Computed values

r²SCAN+U run on Cu3GeF8 (#21) finished: orbital-resolved DOS at E_F for Cu 3d (eV⁻¹ per Cu atom) = 1.44, orbital-resolved DOS at E_F for Ge 4s (eV⁻¹ per Ge atom) = 0.005, orbital-resolved DOS at E_F for Ge 4p (eV⁻¹ per Ge atom) = 0.003, orbital-resolved DOS at E_F for F 2p (eV⁻¹ per F atom) = 0.11
r²SCAN+rVV10 run on GdTeBr (#59) finished: maximum spin moment within an atomic sphere = 6.99 μB